BH2F adsorbed on the Rh(100) surface
functional: rev-vdW-DF2
remark: this method missed its lab check on binding energies; some starts fell apart, so it may be short-lived
harmonic free energy of adsorption at 10 Pa (200 °C): 0.82 eV
harmonic free energy of adsorption at 10 Pa (300 °C): 0.99 eV
harmonic free energy of adsorption at 10 Pa (400 °C): 1.17 eV

cyclo[CH2CH2CH2CHCH]/η2-CuAl(001), Al/Cu termination, axes b < c < a
functional: optB88-vdW//rev-vdW-DF2
remark: the same calculation in rev-vdW-DF2 missed its lab check on binding energies
harmonic free energy of adsorption at 10 Pa (200 °C): -0.10 eV
harmonic free energy of adsorption at 10 Pa (300 °C): 0.17 eV
harmonic free energy of adsorption at 10 Pa (400 °C): 0.44 eV

MoOBr4 adsorbed on the (110) facet of Mo5Si3 with Si as the terminating layer
functional: r²SCAN+rVV10//rev-vdW-DF2
remark: the same calculation in rev-vdW-DF2 missed its lab check on binding energies
harmonic free energy of adsorption at 10 Pa (200 °C): -2.75 eV
harmonic free energy of adsorption at 10 Pa (300 °C): -2.45 eV
harmonic free energy of adsorption at 10 Pa (400 °C): -2.16 eV

Ir(C5H7O2)3 adsorbed on the (100) facet of Ir, acac: acetylacetonate
functional: rev-vdW-DF2
remark: this method missed its lab check on binding energies
harmonic free energy of adsorption at 10 Pa (200 °C): -1.35 eV
harmonic free energy of adsorption at 10 Pa (300 °C): -0.97 eV
harmonic free energy of adsorption at 10 Pa (400 °C): -0.60 eV

SiH(CH3)3 adsorbed on the Pt(111) surface
functional: rev-vdW-DF2
remark: this method missed its lab check on binding energies
harmonic free energy of adsorption at 10 Pa (200 °C): 0.56 eV
harmonic free energy of adsorption at 10 Pa (300 °C): 0.78 eV
harmonic free energy of adsorption at 10 Pa (400 °C): 1.00 eV

cyclo-CH2CH2CH2CHCH/RuAl(110) (Al/Ru termination)
functional: rev-vdW-DF2
remark: this method missed its lab check on binding energies
harmonic free energy of adsorption at 10 Pa (200 °C): -0.12 eV
harmonic free energy of adsorption at 10 Pa (300 °C): 0.15 eV
harmonic free energy of adsorption at 10 Pa (400 °C): 0.42 eV

SiCl3CH3 adsorbed on Mo/Si-terminated tetragonal MoSi2(110)
functional: optB88-vdW//rev-vdW-DF2
remark: the same calculation in rev-vdW-DF2 missed its lab check on binding energies
harmonic free energy of adsorption at 10 Pa (200 °C): -0.46 eV
harmonic free energy of adsorption at 10 Pa (300 °C): -0.20 eV
harmonic free energy of adsorption at 10 Pa (400 °C): 0.05 eV

AlHCl2 adsorbed on the (10-11) facet of Ni2Al3 with Al as the terminating layer
functional: rev-vdW-DF2
remark: this method missed its lab check on binding energies
harmonic free energy of adsorption at 10 Pa (200 °C): -1.10 eV
harmonic free energy of adsorption at 10 Pa (300 °C): -0.84 eV
harmonic free energy of adsorption at 10 Pa (400 °C): -0.59 eV

AlH3(N(CH3)3) adsorbed on Al/Cu-terminated θ-CuAl2(101)
functional: optB88-vdW//rev-vdW-DF2
remark: the same calculation in rev-vdW-DF2 missed its lab check on binding energies; a bond is so stretched that an adsorbate may be little more than its pieces
harmonic free energy of adsorption at 10 Pa (200 °C): 0.15 eV
harmonic free energy of adsorption at 10 Pa (300 °C): 0.42 eV
harmonic free energy of adsorption at 10 Pa (400 °C): 0.69 eV

cyclo-C(CHCH3)CHCHCHCH/CoSi2(110) (Co/Si termination)
functional: rev-vdW-DF2
remark: this method missed its lab check on binding energies
harmonic free energy of adsorption at 10 Pa (200 °C): -0.66 eV
harmonic free energy of adsorption at 10 Pa (300 °C): -0.33 eV
harmonic free energy of adsorption at 10 Pa (400 °C): -0.01 eV

AlHI2 adsorbate on D0₂₃-type ZrAl3(110), Al termination
functional: r²SCAN+rVV10//rev-vdW-DF2
remark: the same calculation in rev-vdW-DF2 missed its lab check on binding energies
harmonic free energy of adsorption at 10 Pa (200 °C): -1.38 eV
harmonic free energy of adsorption at 10 Pa (300 °C): -1.11 eV
harmonic free energy of adsorption at 10 Pa (400 °C): -0.84 eV

AlH(CH3)Cl adsorbed on Al-terminated NiAl(100)
functional: r²SCAN+rVV10//rev-vdW-DF2
remark: the same calculation in rev-vdW-DF2 missed its lab check on binding energies
harmonic free energy of adsorption at 10 Pa (200 °C): -1.43 eV
harmonic free energy of adsorption at 10 Pa (300 °C): -1.16 eV
harmonic free energy of adsorption at 10 Pa (400 °C): -0.90 eV